Relaxed structures from a DFT study of these cases:
- an O vacancy with added H near the interface of HfO2/SiO2 on Si(001) (model 2)
- an O vacancy near the interface of HfO2/SiO2 on Si(001) (model 2)

They can include metastable forms and reference structures, such as a clean host or a free molecule. Learned potentials proposed many of the starting structures, and made any amorphous part.

A periodic cell (H5Hf33O130Si122, charge -1), relaxed in r2SCAN:
290
Lattice="10.8885 0 0 0 10.8885 0 -0.2638 -0.329 39.0348" pbc="T T T"
O 7.951 7.971 0.184
O 2.741 8.054 0.25
O 2.667 2.56 0.341
Si 9.021 9.164 0.54
Si 7.352 1.614 0.621
Si 1.65 6.878 0.578
Si 1.573 1.408 0.715
Si 8.97 3.424 0.701
Si 6.838 6.866 0.661
Si 3.847 9.175 0.724
Si 3.744 3.701 0.779
Si 10.774 8.007 1.716
Si 5.461 2.509 1.835
Si 10.768 2.515 1.938
Si 8.025 5.222 1.891
Si 2.669 10.712 2.02
Si 8.089 10.743 2.025
Si 2.615 5.297 2.052
Si 5.368 8.017 2.066
Si 9.46 6.621 3.182
Si 1.217 9.321 3.243
Si 4.09 1.189 3.294
Si 1.203 3.924 3.325
Si 6.692 3.9 3.304
Si 9.517 1.131 3.371
Si 4.02 6.612 3.385
Si 6.697 9.418 3.384
Si 8.094 2.534 4.643
Si 2.659 2.556 4.617
Si 2.6 7.99 4.644
Si 8.111 7.984 4.612
Si 5.361 5.232 4.711
Si 10.757 5.294 4.662
Si 5.343 10.737 4.746
Si 10.839 10.657 4.708
Si 1.323 1.171 6.003
Si 6.739 1.204 6.047
Si 9.423 3.906 6.022
Si 1.261 6.628 6.018
Si 6.745 6.623 6.003
Si 3.957 9.341 6.035
Si 9.445 9.318 6.041
Si 3.984 3.892 6.052
Si 10.822 2.532 7.345
Si 5.376 2.55 7.406
Si 2.621 5.273 7.385
Si 8.074 5.264 7.388
Si 5.35 7.968 7.358
Si 10.807 7.968 7.401
Si 2.631 10.706 7.407
Si 8.08 10.701 7.385
Si 4.017 1.169 8.735
Si 9.455 1.183 8.725
Si 1.269 3.896 8.731
Si 9.438 6.608 8.748
Si 6.71 9.322 8.726
Si 6.728 3.922 8.777
Si 3.99 6.626 8.755
Si 1.265 9.338 8.767
Si 2.659 2.543 10.064
Si 8.136 2.567 10.111
Si 10.782 5.237 10.098
Si 5.348 5.273 10.129
Si 2.638 7.992 10.139
Si 8.073 7.966 10.096
Si 5.359 10.681 10.082
Si 10.755 10.675 10.101
Si 1.267 1.173 11.358
Si 6.761 1.152 11.38
Si 1.229 6.602 11.448
Si 4.006 3.878 11.47
Si 9.475 3.921 11.55
Si 6.728 6.627 11.488
Si 9.393 9.315 11.499
Si 4.017 9.361 11.501
Si 5.434 2.477 12.748
Si 0.027 2.506 12.808
Si 2.597 5.246 12.784
Si 10.739 7.922 12.849
Si 8.029 10.715 12.835
Si 2.583 10.758 12.76
Si 8.048 5.275 12.907
Si 5.42 8.022 12.865
Si 3.969 1.234 14.092
Si 9.493 1.16 14.097
Si 4.002 6.603 14.077
Si 1.252 9.342 14.088
Si 1.373 3.835 14.249
Si 6.722 3.798 14.216
Si 9.348 6.659 14.346
Si 6.662 9.458 14.33
Si 4.964 4.885 15.31
Si 3.402 3.1 15.441
Si 10.531 4.905 15.401
Si 2.794 8.134 15.352
Si 10.634 10.512 15.439
Si 8.361 2.629 15.511
Si 4.861 10.516 15.55
Si 8.277 8.409 15.689
O 9.409 3.825 15.888
O 3.864 9.256 15.88
O 9.515 9.436 15.995
H 0.392 0.258 16.618
O 2.068 7.415 16.609
H 5.278 5.246 16.721
O 0.4 5.326 16.755
O 7.988 1.829 16.863
O 4.986 0.368 16.994
O 3.819 2.706 17
O 7.574 8.19 17.161
Si 1.153 6.48 17.547
Si 4.648 1.661 17.934
O 0 7.407 18.182
O 7.481 10.609 18.335
Si 7.619 1.358 18.391
O 6.102 2.002 18.589
O 2.087 5.668 18.585
Si 7.548 9.025 18.573
O 3.849 7.463 19.116
O 3.585 1.502 19.168
O 8.743 1.751 19.443
O 8.865 8.591 19.417
O 6.296 8.495 19.474
O 4.167 9.987 19.457
Si 10.334 7.915 19.609
Si 3.026 6.223 19.766
Si 4.741 8.554 19.914
Si 3.612 0.356 20.285
O 4.107 5.173 20.299
O 0.563 8.801 20.296
H 8.598 3.778 20.46
O 9.977 6.598 20.543
Si 9.539 2.606 20.724
O -0.038 3.787 20.665
O 6.682 5.89 20.731
O 10.705 1.259 20.915
O 2.196 -0.079 20.983
O 2.001 6.634 20.974
Si 5.38 5.145 21.301
O 4.559 0.723 21.529
O 4.272 8.389 21.472
Hf 8.238 6.697 21.641
O 5.574 3.596 21.684
O 6.96 10.475 21.716
Hf 0.298 5.277 21.822
Hf 1.908 8.603 21.777
Si 0.915 0.646 21.875
O 9.103 8.639 22.219
O 8.913 2.343 22.282
Si 5.696 0.252 22.536
O 6.823 7.971 22.648
Si 7.709 9.367 22.653
O 0.601 10.101 22.68
O 9.104 5.43 22.759
O 5.069 5.772 22.83
O 1.592 1.654 22.918
O 0.567 7.453 23.033
O 2.104 5.074 23.191
O -0.007 3.931 23.252
O 6.11 1.524 23.47
Hf 5.406 3.565 23.623
Hf 4.926 7.753 23.63
O 2.927 8.26 23.561
O 5.404 10.022 23.711
Hf 9.109 3.343 23.905
Hf 10.34 8.933 24.043
O 8.158 10.079 24.045
Hf 1.631 3.221 24.137
O 3.705 2.787 24.325
O 7.191 4.009 24.308
Hf 1.963 6.616 24.5
O 8.953 7.761 25.02
Hf 6.711 0.401 25.232
O 3.826 6.589 25.2
O 8.269 1.889 25.316
O -0.106 2.443 25.251
O 6.159 7.52 25.298
O 0.091 10.317 25.424
O 0.701 5.313 25.468
O 0.653 7.905 25.669
O 5.212 4.364 25.885
O 9.112 4.522 25.97
O 5.846 1.938 26.184
O 2.068 3.36 26.161
Hf 9.974 6.375 26.158
Hf 9.824 0.875 26.294
Hf 3.929 2.705 26.427
Hf 7.188 3.605 26.405
Hf 7.499 8.566 26.467
O 5.736 10.031 26.456
O 8.239 10.483 26.532
Hf 5.172 6.283 26.753
Hf 0.244 3.746 27.038
Hf 1.209 9.457 27.135
O 3.323 0.905 27.212
O 3.096 8.76 27.297
O 8.957 7.573 27.526
O 6.849 5.239 27.55
O 9.743 2.355 27.711
O 0.063 0.064 27.901
O -0.171 5.587 27.927
O 6.247 7.769 27.863
Hf 4.524 10.102 28.138
O 3.822 6.139 28.247
O 7.264 2.807 28.326
O 3.861 3.405 28.346
O 1.13 2.716 28.533
O 0.766 8.087 28.525
O 6.479 10.092 29.103
Hf 2.843 1.741 29.155
Hf 2.74 7.648 29.246
O 2.39 10.252 29.221
Hf 9.944 7.139 29.309
O 4.656 0.854 29.382
Hf 10.496 1.393 29.443
Hf 7.168 4.506 29.529
O 8.62 0.733 29.635
Hf 6.625 1.277 29.565
O 4.435 8.593 29.668
O 8.86 5.473 29.785
Hf 6.388 8.1 29.899
Hf 4.11 4.689 29.995
O 5.9 6.01 30.009
O 8.527 8.405 30.114
O 5.669 3.187 30.275
O 1.432 1.263 30.525
O 2.697 5.979 30.513
O 2.908 3.197 30.83
O 10.503 10.423 30.807
O 10.47 2.87 31.04
O -0.16 6.457 31.029
O 1.873 8.223 31.068
Hf 1.641 10.194 31.174
Hf 8.524 10.28 31.226
O 7.85 3.815 31.391
O 7.019 1.108 31.509
Hf 9.692 4.731 31.582
O 6.751 9.198 31.686
Hf 1.366 2.724 32.022
O 3.384 10.419 32.068
O 4.938 4.712 32.16
Hf 1.564 6.532 32.24
Hf 6.158 2.862 32.319
O 0.803 4.591 32.501
O 5.38 7.404 32.603
O 1.119 0.734 32.918
O 4.724 1.61 32.944
Si 6.173 8.725 33.131
Si 4.742 5.991 33.163
O 8.86 10.329 33.213
Si 4.198 0.14 33.306
O 9.006 5.401 33.302
O 3.179 6.24 33.38
O 0.593 7.614 33.594
O 5.288 9.913 33.782
O 6.618 3.334 34.182
O 7.401 8.415 34.16
Si 1.664 0.916 34.425
O 1.589 2.613 34.395
O 5.612 5.763 34.501
O 3.148 0.338 34.578
Si 8.55 9.522 34.576
Si 9.249 5.159 34.863
O 10.186 3.817 35.022
Si 0.047 7.651 35.092
Si 6.42 4.549 35.198
O 9.91 8.902 35.231
Si 0.802 3.565 35.528
O 10.061 6.364 35.541
O 0.739 0.396 35.636
O 7.885 5.008 35.713
O 1.642 4.899 35.756
O 7.902 10.391 35.809
O 1.344 7.554 36.11
O 5.504 4.241 36.501
Si 1.939 6.17 36.729
O 0.733 2.664 36.874
O 3.557 6.179 36.925
Si 0.227 1.126 36.994
O 9.515 1.081 37.111
Si 8.346 -0.033 37.281
Si 4.689 5.174 37.528
O 7.112 0.656 38.108
O 1.158 5.871 38.141
O 8.987 9.633 38.164
O 0.854 0.438 38.313
H 9.082 3.488 38.353
O 5.756 6.049 38.378
O 3.93 4.109 38.457
H 4.214 9.438 38.551

A periodic cell (H5Hf33O130Si122, charge +1), relaxed in r2SCAN:
290
Lattice="10.8885 0 0 0 10.8885 0 -0.2638 -0.329 39.0348" pbc="T T T"
O 2.735 8.043 0.238
O 7.948 7.967 0.177
O 2.661 2.557 0.331
Si 9.017 9.159 0.542
Si 7.346 1.611 0.631
Si 1.641 6.872 0.582
Si 1.571 1.405 0.721
Si 8.966 3.419 0.713
Si 6.839 6.862 0.669
Si 3.839 9.165 0.723
Si 3.744 3.693 0.773
Si 10.768 8.001 1.722
Si 5.454 2.503 1.842
Si 10.765 2.507 1.946
Si 8.022 5.217 1.901
Si 2.614 5.289 2.048
Si 2.664 10.703 2.022
Si 8.084 10.737 2.028
Si 5.361 8.009 2.068
Si 9.457 6.614 3.192
Si 1.213 9.313 3.249
Si 4.084 1.179 3.299
Si 1.204 3.917 3.329
Si 6.687 3.893 3.313
Si 9.512 1.122 3.378
Si 4.016 6.603 3.389
Si 6.693 9.409 3.388
Si 2.655 2.547 4.624
Si 2.596 7.98 4.65
Si 8.105 7.975 4.62
Si 8.089 2.525 4.651
Si 5.355 5.223 4.719
Si 10.756 5.285 4.67
Si 10.833 10.648 4.716
Si 5.339 10.727 4.752
Si 1.318 1.162 6.01
Si 9.42 3.896 6.03
Si 1.259 6.619 6.028
Si 6.739 6.614 6.011
Si 3.953 9.331 6.043
Si 6.734 1.193 6.057
Si 3.979 3.881 6.061
Si 9.44 9.308 6.05
Si 5.37 2.539 7.416
Si 10.818 2.521 7.355
Si 2.616 5.261 7.397
Si 8.068 5.254 7.396
Si 5.345 7.957 7.368
Si 10.802 7.958 7.411
Si 2.625 10.696 7.416
Si 8.074 10.69 7.396
Si 4.01 1.158 8.748
Si 9.45 1.171 8.737
Si 1.265 3.883 8.744
Si 6.706 9.308 8.739
Si 6.722 3.911 8.787
Si 3.986 6.613 8.767
Si 9.434 6.597 8.758
Si 1.26 9.329 8.777
Si 2.652 2.53 10.082
Si 8.129 2.555 10.123
Si 10.774 5.224 10.109
Si 5.343 5.259 10.144
Si 2.632 7.98 10.147
Si 8.07 7.952 10.111
Si 5.354 10.669 10.092
Si 10.748 10.664 10.116
Si 6.756 1.138 11.393
Si 1.255 1.162 11.378
Si 4.001 3.864 11.488
Si 1.222 6.591 11.457
Si 6.728 6.609 11.505
Si 4.012 9.347 11.509
Si 9.388 9.301 11.517
Si 9.466 3.909 11.564
Si 0.011 2.496 12.829
Si 5.433 2.458 12.765
Si 2.589 5.24 12.795
Si 2.572 10.737 12.77
Si 8.044 5.255 12.935
Si 10.734 7.904 12.867
Si 5.419 8.008 12.871
Si 8.023 10.703 12.851
Si 9.485 1.141 14.127
Si 3.955 1.215 14.099
Si 4.005 6.592 14.086
Si 1.248 9.322 14.108
Si 6.715 3.773 14.248
Si 1.355 3.836 14.263
Si 6.655 9.444 14.344
Si 9.345 6.643 14.375
Si 4.951 4.867 15.323
Si 3.377 3.092 15.423
Si 10.516 4.885 15.44
Si 2.8 8.118 15.36
Si 8.357 2.607 15.548
Si 10.636 10.495 15.457
Si 4.846 10.497 15.552
Si 8.279 8.407 15.7
O 3.848 9.246 15.936
O 9.406 3.797 15.957
O 9.512 9.432 16.049
H 0.396 0.241 16.64
O 2.083 7.357 16.62
H 5.242 5.215 16.746
O 0.349 5.282 16.845
O 5.007 0.367 17.005
O 8.027 1.83 16.96
O 3.769 2.698 17.006
O 7.585 8.208 17.203
Si 1.165 6.446 17.552
Si 4.606 1.657 17.909
O 0.04 7.389 18.236
Si 7.546 1.35 18.424
O 7.536 10.606 18.495
O 6.049 1.991 18.627
O 2.084 5.625 18.626
Si 7.563 8.995 18.617
O 3.791 7.511 19.113
O 3.55 1.512 19.172
O 4.222 10.014 19.428
H 10.237 3.939 19.489
O 6.3 8.446 19.511
O 8.856 8.507 19.5
O 8.575 1.887 19.584
Si 10.362 7.89 19.645
Si 3.055 6.219 19.754
Si 4.737 8.567 19.893
Si 3.646 0.36 20.265
O 4.212 5.252 20.284
O 10.317 3.712 20.424
O 0.573 8.777 20.366
O 10.035 6.552 20.597
Si 9.538 2.253 20.841
O 6.833 5.768 20.842
O 2.234 -0.111 20.977
O 2.036 6.599 20.995
O 10.701 1.11 21.052
Si 5.421 5.164 21.357
O 4.584 0.71 21.522
O 4.25 8.43 21.457
O 5.516 3.608 21.742
Hf 8.292 6.734 21.721
O 7.01 10.472 21.686
Hf 2.005 8.574 21.767
Si 1.031 0.555 21.964
Hf 0.358 5.504 22.045
O 8.763 2.467 22.229
O 9.168 8.654 22.236
Si 5.734 0.228 22.502
O 6.882 7.999 22.669
Si 7.775 9.398 22.652
O 0.719 10.033 22.747
O 5.093 5.866 22.828
O 1.676 1.623 22.933
O 0.073 3.749 22.903
O 9.26 5.533 22.905
O 0.578 7.376 23.048
O 2.098 5.137 23.232
O 6.166 1.5 23.42
O 2.941 8.239 23.578
Hf 5.46 3.459 23.673
Hf 4.971 7.763 23.676
O 5.464 10.014 23.696
Hf 9.194 3.44 23.933
O 8.264 10.162 23.996
Hf 1.66 3.259 24.111
Hf 10.358 8.957 24.111
O 3.684 2.799 24.308
O 7.255 4.038 24.253
Hf 2.006 6.667 24.609
O 8.952 7.827 25.047
Hf 6.758 0.411 25.209
O -0.089 2.518 25.174
O 3.869 6.607 25.236
O 8.315 1.926 25.257
O 0.605 5.303 25.32
O 6.193 7.555 25.337
O 0.126 10.351 25.441
O 0.664 7.913 25.677
O 5.246 4.379 25.86
O 9.114 4.542 25.924
O 5.844 1.992 26.02
O 2.091 3.464 26.128
Hf 9.956 6.409 26.16
Hf 9.84 0.91 26.287
Hf 3.924 2.714 26.433
Hf 7.204 3.631 26.385
O 5.767 10.076 26.456
O 8.266 10.521 26.514
Hf 7.471 8.603 26.564
Hf 5.204 6.283 26.799
Hf 0.267 3.787 27.036
O 3.318 0.921 27.17
Hf 1.259 9.532 27.222
O 3.118 8.739 27.295
O 6.901 5.265 27.524
O 8.943 7.576 27.547
O 9.752 2.412 27.671
O 0.059 0.126 27.898
O -0.116 5.621 27.873
O 6.204 7.794 27.914
O 3.824 6.117 28.241
Hf 4.546 10.071 28.154
O 7.227 2.799 28.267
O 3.881 3.395 28.336
O 1.149 2.735 28.504
O 0.757 8.117 28.527
O 6.482 10.075 29.104
Hf 2.843 1.733 29.151
Hf 2.732 7.618 29.249
O 2.364 10.28 29.153
O 4.658 0.844 29.348
Hf 9.928 7.177 29.346
Hf 10.486 1.431 29.455
Hf 7.192 4.497 29.521
O 8.62 0.754 29.59
Hf 6.627 1.278 29.557
O 8.902 5.462 29.739
O 4.41 8.59 29.691
Hf 4.118 4.667 30.01
O 5.916 5.985 29.982
Hf 6.352 8.087 30.003
O 8.5 8.393 30.15
O 5.692 3.169 30.258
O 1.428 1.268 30.511
O 2.699 5.968 30.501
O 2.924 3.172 30.822
O 10.493 10.451 30.773
O 10.476 2.876 31.045
O -0.151 6.482 31.028
O 1.875 8.238 31.046
Hf 1.621 10.209 31.186
Hf 8.518 10.325 31.247
O 7.868 3.828 31.362
O 7.068 1.124 31.49
Hf 9.712 4.751 31.583
O 6.733 9.291 31.684
Hf 1.372 2.726 32.035
O 3.383 10.456 32.018
O 4.944 4.704 32.127
Hf 6.178 2.864 32.325
Hf 1.581 6.555 32.255
O 0.833 4.607 32.474
O 5.497 7.388 32.456
O 1.109 0.721 32.901
O 4.787 1.573 32.931
Si 4.8 6.015 33.101
Si 6.192 8.732 33.118
O 8.868 10.351 33.209
Si 4.195 0.126 33.291
O 9.014 5.418 33.281
O 3.251 6.332 33.311
O 0.618 7.635 33.589
O 5.227 9.844 33.771
O 7.422 8.43 34.128
O 6.621 3.377 34.158
Si 1.651 0.916 34.42
O 1.577 2.617 34.357
O 5.669 5.819 34.435
O 3.141 0.348 34.541
Si 8.563 9.541 34.585
Si 9.259 5.176 34.851
O 10.196 3.834 34.981
Si 0.066 7.669 35.096
Si 6.426 4.593 35.184
O 9.931 8.923 35.208
Si 0.804 3.578 35.517
O 10.068 6.385 35.514
O 0.738 0.399 35.627
O 1.644 4.914 35.732
O 7.896 5.029 35.694
O 7.897 10.391 35.806
O 1.357 7.559 36.104
O 5.481 4.286 36.45
Si 1.94 6.172 36.741
O 0.732 2.666 36.846
O 3.555 6.182 36.926
Si 0.221 1.128 36.996
O 9.51 1.079 37.084
Si 8.341 -0.031 37.291
Si 4.686 5.177 37.536
O 7.109 0.662 38.106
O 1.144 5.867 38.134
O 8.984 9.63 38.158
O 0.85 0.445 38.307
H 9.076 3.479 38.361
O 3.94 4.083 38.436
O 5.765 6.035 38.377
H 4.207 9.428 38.55

A periodic cell (H5Hf33O130Si122, charge -1), relaxed in r2SCAN:
290
Lattice="10.8885 0 0 0 10.8885 0 -0.2638 -0.329 39.0348" pbc="T T T"
O 7.948 8.004 0.191
O 2.733 8.091 0.26
O 2.663 2.591 0.357
Si 9.019 9.197 0.542
Si 7.355 1.648 0.619
Si 1.648 6.909 0.588
Si 1.572 1.437 0.727
Si 8.969 3.459 0.704
Si 6.836 6.896 0.664
Si 3.841 9.21 0.729
Si 3.742 3.734 0.785
Si 10.769 8.04 1.721
Si 5.46 2.54 1.836
Si 10.763 2.547 1.942
Si 8.022 5.254 1.896
Si 2.666 10.744 2.032
Si 8.084 10.777 2.026
Si 2.612 5.329 2.06
Si 5.363 8.047 2.067
Si 9.453 6.655 3.186
Si 1.209 9.353 3.249
Si 4.086 1.224 3.298
Si 6.686 3.933 3.307
Si 1.196 3.957 3.328
Si 9.508 1.165 3.374
Si 4.014 6.647 3.391
Si 6.69 9.452 3.384
Si 2.65 2.589 4.619
Si 8.084 2.567 4.647
Si 2.591 8.023 4.648
Si 8.101 8.017 4.613
Si 5.353 5.265 4.714
Si 10.748 5.327 4.664
Si 10.829 10.691 4.712
Si 5.335 10.769 4.747
Si 1.312 1.206 6.004
Si 6.727 1.237 6.05
Si 9.412 3.941 6.024
Si 1.249 6.661 6.02
Si 6.734 6.658 6.004
Si 3.946 9.377 6.036
Si 9.433 9.352 6.043
Si 3.972 3.926 6.054
Si 10.809 2.567 7.345
Si 5.361 2.582 7.407
Si 2.605 5.305 7.386
Si 8.061 5.299 7.389
Si 5.336 8.002 7.359
Si 10.792 8 7.402
Si 2.618 10.74 7.408
Si 8.065 10.733 7.387
Si 4 1.204 8.74
Si 9.438 1.219 8.722
Si 1.253 3.931 8.734
Si 6.695 9.354 8.729
Si 6.711 3.957 8.774
Si 9.422 6.643 8.751
Si 3.973 6.662 8.752
Si 1.25 9.372 8.763
Si 2.639 2.579 10.069
Si 8.116 2.602 10.109
Si 5.328 5.306 10.122
Si 10.762 5.27 10.101
Si 2.62 8.026 10.135
Si 8.054 7.998 10.102
Si 5.343 10.714 10.084
Si 10.736 10.709 10.092
Si 1.239 1.206 11.353
Si 6.742 1.19 11.382
Si 1.21 6.639 11.446
Si 3.99 3.918 11.47
Si 6.702 6.655 11.487
Si 3.999 9.392 11.499
Si 9.377 9.355 11.495
Si 9.447 3.956 11.551
Si 2.559 -0.098 12.746
Si 5.414 2.515 12.75
Si -0.007 2.534 12.804
Si 2.579 5.286 12.781
Si 10.717 7.96 12.843
Si 8.013 10.754 12.832
Si 8.012 5.302 12.912
Si 5.397 8.049 12.866
Si 9.466 1.195 14.114
Si 3.935 1.273 14.075
Si 3.979 6.636 14.091
Si 1.237 9.376 14.08
Si 6.693 3.821 14.241
Si 1.341 3.871 14.226
Si 9.31 6.706 14.329
Si 6.646 9.492 14.317
Si 4.926 4.907 15.323
Si 3.35 3.131 15.431
Si 10.496 4.952 15.357
Si 2.779 8.184 15.358
Si 10.627 10.547 15.433
Si 8.344 2.662 15.549
Si 4.849 10.56 15.515
Si 8.259 8.46 15.693
O 9.387 3.874 15.878
O 3.849 9.31 15.877
O 9.507 9.475 15.995
H 0.391 0.291 16.611
O 2.043 7.495 16.626
H 5.232 5.258 16.738
O 0.368 5.398 16.694
O 5.019 0.441 16.939
O 8.043 1.904 16.955
O 3.725 2.725 16.998
O 7.558 8.275 17.169
Si 1.143 6.507 17.522
Si 4.599 1.691 17.899
O -0.011 7.384 18.218
Si 7.528 1.422 18.429
O 7.379 10.688 18.398
O 2.097 5.597 18.467
O 6.037 2.107 18.559
Si 7.55 9.095 18.592
O 3.895 7.323 19.028
O 3.566 1.411 19.121
O 8.964 8.847 19.331
O 4.218 9.887 19.373
O 6.349 8.444 19.497
O 8.568 1.851 19.592
Si 10.354 8.054 19.595
Si 3.029 6.097 19.685
Si 4.753 8.438 19.842
Si 3.691 0.256 20.23
O 0.673 8.831 20.247
O 4.093 5.054 20.263
O 10.657 3.385 20.371
O 9.902 6.828 20.581
O 6.641 5.785 20.713
Si 9.675 2.131 20.781
H 8.931 4.865 20.833
O 1.929 6.428 20.863
O 2.296 10.707 20.945
O 10.655 0.82 20.97
Si 5.342 5.055 21.305
O 4.685 0.671 21.411
Hf 10.717 5.031 21.432
O 4.193 8.224 21.36
Hf 8.186 6.554 21.687
Hf 1.99 8.341 21.717
O 5.495 3.518 21.752
Si 1.04 0.399 21.881
O 7.009 10.422 21.866
O 8.959 2.421 22.213
O 9.112 8.664 22.397
Si 5.637 0.135 22.582
O 6.794 7.86 22.605
O 0.794 9.889 22.704
O 1.575 1.554 22.824
O 5.083 5.735 22.819
Si 7.652 9.25 22.791
O 0.155 3.956 23.042
O 9.083 5.444 23.001
O 0.637 7.225 23.006
O 2.668 4.757 23.549
O 2.914 8.053 23.505
O 5.105 9.808 23.52
O 6.013 1.36 23.586
Hf 5.229 3.647 23.692
Hf 4.924 7.728 23.66
Hf 9.177 3.434 23.927
Hf 10.53 8.725 24.012
Hf 1.698 3.09 24.111
O 7.129 3.861 24.259
O 7.729 9.826 24.303
O 3.745 2.478 24.425
Hf 2.042 6.397 24.472
O 9.035 7.731 24.995
O -0.126 2.453 25.135
Hf 6.739 0.503 25.345
O 8.313 1.892 25.303
O 3.83 6.675 25.31
O 6.203 7.473 25.279
O 0.663 5.198 25.407
O 0.099 10.22 25.378
O 0.729 7.784 25.672
O 5.168 4.382 25.845
O 9.078 4.503 25.91
Hf 10.001 6.34 26.142
O 2.062 3.269 26.152
Hf 9.885 0.83 26.26
Hf 7.565 8.606 26.342
O 5.883 1.972 26.4
Hf 7.175 3.634 26.392
Hf 3.939 2.694 26.468
O 5.733 10.07 26.456
O 8.299 10.531 26.608
Hf 5.191 6.343 26.794
Hf 0.277 3.715 27.033
Hf 1.228 9.369 27.107
O 3.354 0.95 27.339
O 3.134 8.831 27.285
O 6.829 5.244 27.542
O 8.998 7.576 27.486
O 9.822 2.304 27.663
O 6.323 7.827 27.808
O 0.156 0.045 27.86
O -0.166 5.538 27.896
Hf 4.546 10.157 28.162
O 7.382 2.866 28.342
O 3.861 6.242 28.312
O 3.88 3.523 28.365
O 0.803 8.022 28.515
O 1.172 2.747 28.563
O 6.539 10.166 29.086
Hf 2.948 1.899 29.238
Hf 9.973 7.14 29.291
Hf 2.771 7.776 29.332
O 2.406 10.058 29.316
Hf 10.583 1.372 29.427
O 4.682 0.878 29.468
Hf 7.206 4.534 29.531
Hf 6.677 1.322 29.553
O 8.679 0.791 29.654
O 4.534 8.643 29.674
O 8.898 5.487 29.782
Hf 6.483 8.159 29.826
Hf 4.166 4.824 30.016
O 5.971 6.084 30.006
O 8.615 8.461 30.085
O 5.69 3.242 30.261
O 1.535 1.272 30.529
O 2.76 6.072 30.582
O 10.547 10.484 30.811
O 2.936 3.306 30.864
O 10.527 2.874 31.032
O -0.115 6.439 31.012
O 1.85 8.239 31.162
Hf 1.676 10.205 31.229
Hf 8.566 10.325 31.227
O 7.88 3.832 31.39
O 7.038 1.142 31.503
Hf 9.727 4.732 31.582
O 6.817 9.182 31.674
Hf 1.402 2.748 32.036
O 3.424 10.405 32.114
O 4.993 4.792 32.158
Hf 6.172 2.905 32.305
Hf 1.574 6.53 32.286
O 0.807 4.593 32.541
O 5.334 7.485 32.684
O 1.166 0.77 32.944
O 4.704 1.673 32.9
Si 6.207 8.775 33.129
Si 4.754 6.039 33.198
O 8.896 10.363 33.218
Si 4.242 0.192 33.31
O 9.036 5.401 33.307
O 3.183 6.217 33.434
O 0.584 7.615 33.621
O 5.393 10.022 33.769
O 6.61 3.347 34.182
O 7.429 8.447 34.162
Si 1.718 0.952 34.45
O 1.628 2.645 34.425
O 5.639 5.79 34.524
O 3.208 0.388 34.599
Si 8.572 9.556 34.578
Si 9.264 5.168 34.872
O 10.207 3.832 35.044
Si 0.042 7.668 35.117
Si 6.429 4.558 35.205
O 9.922 8.933 35.253
Si 0.823 3.588 35.547
O 10.051 6.385 35.565
O 0.79 0.42 35.655
O 7.9 4.997 35.719
O 1.651 4.928 35.776
O 7.917 10.429 35.807
O 1.34 7.58 36.136
O 5.509 4.256 36.51
Si 1.945 6.199 36.744
O 0.755 2.688 36.896
O 3.564 6.212 36.939
Si 0.251 1.148 37.003
O 9.539 1.105 37.111
Si 8.361 0.002 37.278
Si 4.695 5.198 37.529
O 7.127 0.696 38.105
O 1.164 5.893 38.158
O 8.989 9.666 38.17
O 0.862 0.457 38.33
H 9.082 3.523 38.356
O 5.763 6.071 38.382
O 3.93 4.138 38.464
H 4.205 9.476 38.557
